DFT results

(111) In2Rh2O7 surface (Fd-3m, No. 227), slab: large by RPBE → RPBE adsorption energy of OH 0.66 eV, RPBE adsorption energy of OOH 3.64 eV, E_ads(OH) − E_ads(OOH) (RPBE) -2.97 eV
(001) Th3As5S surface (C2/m, No. 12) by RPBE → RPBE adsorption energy of OH -0.12 eV, ΔE_H* − ΔE_OH* from RPBE 0.11 eV
(100) Rh4AuSb12 surface (Im-3, No. 204), slab: large by RPBE → RPBE adsorption energy of OH 0.26 eV, RPBE adsorption energy of OOH 3.65 eV, E_ads(OH) − E_ads(OOH) (RPBE) -3.38 eV
(010) LaMg2Ru surface (Cmcm, No. 63) by RPBE → RPBE adsorption energy of OH -1.64 eV, chlorine adsorption energy calculated with the RPBE functional -2.37 eV, ΔE_Cl* − ΔE_OH* from RPBE -0.73 eV
Li3Ni2Zn8 (I-43m) by RPBE (remark: −1.09 eV on another face) → RPBE adsorption energy of OH -0.71 eV
(0001) NiTa3S6 surface (P6322, No. 182), slab: large by RPBE → RPBE adsorption energy of OH 0.11 eV
Pt3Cu2B (Cmcm), slab: large by RPBE → RPBE adsorption energy of OH -0.71 eV, RPBE adsorption energy of OOH 2.82 eV, E_ads(OH) − E_ads(OOH) (RPBE) -3.53 eV
(111) Cd2Rh2O7 surface (Fd-3m, No. 227), slab: large by RPBE → RPBE adsorption energy of OH 1.04 eV, RPBE adsorption energy of OOH 4.04 eV, E_ads(OH) − E_ads(OOH) (RPBE) -3 eV
Ir24Zn24B (Pm, No. 6), slab: large by RPBE (remark: −0.71 eV on another face) → RPBE adsorption energy of OH 0.18 eV
(131) LiNi5O6 surface (C2/m, No. 12), slab: large by RPBE → RPBE adsorption energy of OH 0.88 eV, RPBE adsorption energy of OOH 3.83 eV, E_ads(OH) − E_ads(OOH) (RPBE) -2.95 eV
(10-10) PtGa surface (P63/mmc, No. 194) by RPBE → RPBE adsorption energy of OH 0.08 eV
(0001) Zr7C3S6 surface (P-31m, No. 162) by RPBE → RPBE adsorption energy of OH -2.45 eV, RPBE adsorption energy of CO -1.04 eV, E_ads(OH) − E_ads(CO) (RPBE) -1.41 eV
(114) TiAl2Ge surface (I4/mmm, No. 139) by RPBE → RPBE adsorption energy of OH -0.96 eV, chlorine adsorption energy calculated with the RPBE functional -1.06 eV, ΔE_Cl* − ΔE_OH* from RPBE -0.10 eV
(100) PdRuO4 surface (Cmmm, No. 65) by RPBE → RPBE adsorption energy of OH 1.17 eV
(110) Rb3Ni2Se4 surface (C2, No. 5), slab: large by RPBE (remark: relaxed again to a volume 11% larger than its try's) → RPBE adsorption energy of OH 0.53 eV, RPBE adsorption energy of OOH 3.81 eV, E_ads(OH) − E_ads(OOH) (RPBE) -3.29 eV
(0001) PdPt4Ag5F2 surface (P-3m1, No. 164) by RPBE → RPBE adsorption energy of OH 1.49 eV
(001) CoNi9 surface (P21, No. 4) by RPBE → RPBE adsorption energy of OH -0.14 eV, ΔE_H* − ΔE_OH* from RPBE -0.25 eV
(001) Cs2Rh3Se4 surface (Fmmm, No. 69), slab: large by RPBE (remark: relaxed again to a c axis 13% longer than its try's) → RPBE adsorption energy of OH 1.53 eV, RPBE adsorption energy of OOH 4.36 eV, E_ads(OH) − E_ads(OOH) (RPBE) -2.83 eV
(001) Mg29Hf6BiN4 surface (P2/m, No. 10) by RPBE → RPBE adsorption energy of OH -1.37 eV, chlorine adsorption energy calculated with the RPBE functional -1.71 eV, ΔE_Cl* − ΔE_OH* from RPBE -0.34 eV
(11-22) ScHf2Ti6N9 surface (P-31m, No. 162), slab: large by RPBE → RPBE adsorption energy of OH -1.52 eV
(0001) Cs2Pd9Pt4Rh2Te30 surface (P-31m, No. 162), slab: large by RPBE → RPBE adsorption energy of OH 0.53 eV
(010) Ni8PdPt3Ir4O32 surface (Pmm2, No. 25) by RPBE → RPBE adsorption energy of OH 0.76 eV, RPBE adsorption energy of OOH 3.90 eV, E_ads(OH) − E_ads(OOH) (RPBE) -3.14 eV
(001) Ni2Sn5 surface (I4/mmm, No. 139) by RPBE → RPBE adsorption energy of OH 0.43 eV
(0001) CsTa14Si14N35 surface (P-6, No. 174), slab: large by RPBE → RPBE adsorption energy of OH 0.51 eV, RPBE adsorption energy of H2O -0.51 eV, E_ads(OH) − E_ads(H2O) (RPBE) 1.02 eV